DFT results

According to r2SCAN+rVV10, Sr8As2P3 in Cmmm has a magnetic polarization J of 0.022 T and a spin polarisation at the Fermi level of 36 %.